Calculations on Ti4Ta2AlCrC4 (P-6m2) (1 + 1 superlattice) with WC yield a magnetic moment per atom of 0.21 μB per atom.
With SevenNet-0 (machine-learned potential), we obtain for rhombohedral SnHfCO (#160) a bulk elastic modulus of 65 GPa.